Computed values

r²SCAN+D3(BJ)-ATM predicts that C7H3ClN2O2 in P-1 (at 1.5 GPa) (remark: doubtful) has a directionally averaged hole effective mass (harmonic mean) of 3.795 m_e.